{"formula": "H_i near a-SiO₂ on β-Ga₂O₃(-201)", "case": "distance to interface 2 = 1.6 Å, in a-SiO₂, CN(O) = 1 at q = +1, CN(Ga) = 1 at q = -1", "xc": "HSE06", "remark": "one site in one model; shallow levels aren't counted; its depth differs with its charge", "most stable charge state q with Fermi level at the valence-band maximum of β-Ga₂O₃ [e]": 1, "stable charge with the Fermi level at the CBM of β-Ga₂O₃ [e]": -1}
{"formula": "monoclinic Ga₂O₃", "case": "O-site Si, 3-coordinated O site next to two Ga_tet, uncharged, Si off-site in the optimized geometry, orientational average", "xc": "r²SCAN + T-matrix and Boltzmann transport", "remark": "this method missed its lab check", "defect concentration at which κ_latt(300 K) is 10% below its defect-free value [cm^-3]": 3.3e+19, "defect concentration at which κ_latt(300 K) is 50% below its defect-free value [cm^-3]": 6.3e+20}
{"formula": "HfZrO4", "sg": "Pc", "case": "Cr on Hf's site, polar orthorhombic phase, Hf and Zr in alternate (001) planes, charge -2, spin 2, about C1 symmetry, nucleus: O with 1 Cr at 2.05 Å, 1 Hf at 2.07 Å and 1 Zr at 2.07 Å, 2.05 Å from the atom with the most spin", "xc": "PBEsol on HSE06 geometries", "¹⁷O Fermi contact term [MHz]": 2.60, "A_dip(¹⁷O) (A∥ = A_iso + 2A_dip) [MHz]": 0.65, "oxygen-17 quadrupole coupling constant (QCC) [MHz]": 1.58, "N↑ − N↓ in the atom's Voronoi cell [electrons]": 0.032}
{"formula": "beryllium-doped cubic BN (space group F-43m), 3.12% B-site substitution, 2.7×10²¹ cm⁻³", "case": "periodic charge-neutral doping, pristine r2SCAN lattice constants, SOC not included", "xc": "HSE06 on r²SCAN geometries", "remark": "not checked against measurements", "Fermi velocity relative to that of the undoped band, corrected for supercell zone folding": 0.98, "spectral weight of the unfolded band at the Fermi surface [%]": 89, "projection of the band onto Be atoms at the Fermi surface [%]": 2.7, "pre-doping band weight on the replaced atom at E_F [%]": 0.5}
{"formula": "amorphous Ga-Zn oxide (Ga:Zn = 5:1)", "case": "O atom (neighbours Ga at 1.83 Å (which has 4 O), Ga at 1.89 Å (5 O), Ga at 1.93 Å (3 O); 3.0 Å from the defect) at an O vacancy (charge 0; the missing O was bonded to 3 Ga; nearest metals Ga at 1.5 Å, Ga at 1.6 Å, Ga at 2.3 Å, Ga at 3.4 Å and Ga at 3.4 Å)", "xc": "HSE06 on r²SCAN geometries", "remark": "such values missed their lab check; a learned potential made the glass", "¹⁷O C_Q [MHz]": 4.93, "electric-field-gradient (EFG) asymmetry η": 0.26}
{"formula": "amorphous InGaZnO₄ with 6.9 OH groups/nm²", "case": "C atom (in C7H12NOZr; bonded to 3 H and N; one of 2 alike) of the adsorbed product of the step O-Zr(C5H5)(NMe2)2* + H2O → O-Zr(C5H5)(NMe2)(OH)* + HNMe2 (earlier: ZrCp(NMe2)3 binds at O-H and loses NMe2 as HNMe2), at a coverage of 0.86/nm²", "xc": "PBEsol ΔSCF on r²SCAN+rVV10 geometries", "remark": "not checked against measurements; one small patch, and a learned potential made the glass; the surface is metastable, as it has a lower form; the product may have lower forms", "C 1s binding energy shift with respect to C bound to 3 H and one N in gas-phase CpZr(NMe2)3 [eV]": -0.59}
{"formula": "Cu₂O", "sg": "Pn-3m", "case": "Cu vacancy, total magnetic moment 1 μB for q = 0 and 0 μB for q = -1, metastable configuration at q = 0", "xc": "HISS", "remark": "such barriers missed their lab check, and real ones can be far lower", "Marcus barrier for valence-band hole capture by the -1 charge state [eV]": 0.33}
{"formula": "aqueous cleavage of the Si-O bond of SiF-O at a corner of the cube Si8O12, whose other corners bear H (a cluster model of SiO2) by OH⁻", "case": "1 M etchant, 3 more waters treated explicitly, associative channel", "xc": "ωB97M-V/C-PCM//B3LYP-D4", "remark": "this method missed its lab check", "reactant-complex free energy at 25 °C, referenced to the free reactants [kJ/mol]": 44.5, "relative Gibbs energy of TS1 (Si-O formation, 25 °C, separated reactants taken as zero) [kJ/mol]": 55.4, "relative Gibbs energy of the intermediate adduct (25 °C, separated reactants taken as zero) [kJ/mol]": -37.2, "Gibbs energy at 25 °C of the second transition state, where the silicon–oxygen bond breaks, referenced to infinitely separated reactants [kJ/mol]": 3.4, "Gibbs free energy of the product complex relative to the separated reactants at 25 °C [kJ/mol]": -37.2}
{"formula": "AsGa", "case": "Ga-site W, defect charge +1, spin quantum number 1, point symmetry close to -43m (T_d)", "xc": "DD-PBE0 on HSE06 geometries", "total arsenic spin population [electrons]": 0.15, "total gallium spin population [electrons]": 0.31, "total tungsten spin population [electrons]": 1.53}
{"formula": "atomic H adsorbed on Ru/Si-terminated CsCl-type RuSi(110) precovered with 13.4 O per nm²", "case": "0.97 nm² cell", "xc": "rev-vdW-DF2", "remark": "the surface itself rearranges; the layer rearranges into a lower form than its reference; an adsorbed state may be short-lived; the layer has a lower arrangement that the search missed; may include a further rebuilding of the surface", "net charge of the adsorbed species by Bader analysis [e]": -0.17, "work function change upon adsorption, ΔΦ [eV]": -0.07, "highest harmonic wavenumber of the adsorbate [cm-1]": 1463}
{"formula": "zinc-blende SZn", "case": "vacancy-Al pair (V_Zn–Al_Zn), q = -1, point group Cs", "xc": "r2SCAN", "remark": "the defect has a further local mode, which wasn't calculated", "mean bond length d_Al–S from the defect Al to its 4 nearest S atoms (64-atom host supercell, 1×1×1 k-mesh) [angstrom]": 2.274, "net spin magnetic moment [Bohr magnetons]": 0}
{"formula": "amorphous In-Ga-Zn oxide (In:Ga:Zn = 2:3:1)", "case": "O atom (bonded to 1 In, 1 Ga and 1 Zn; 3.51 Å from the defect) at interstitial H (charge -1; as a hydroxyl; nearest metals Zn at 2.3 Å, Ga at 2.5 Å, In at 2.7 Å, In at 3.0 Å and Ga at 3.1 Å)", "xc": "LAK on r²SCAN geometries", "remark": "such values missed their lab check; a learned potential made the glass; it may ionize in a larger cell; metals trap two of the electrons, and in HSE06 such forms are almost never as stable as charge +1; includes a lasting rearrangement of the glass", "¹⁷O C_Q [MHz]": 3.55}